Calculated properties

Within DFT-PBEsol, GaAlS₃ (No. 8) is found to have a mean distance from the S site to its first shell of neighbours of 2.373 Å.

Within r2SCAN+D3(BJ), TaPtSe4 (P2/m) is found to have a volume of 22.7 Å³ per atom.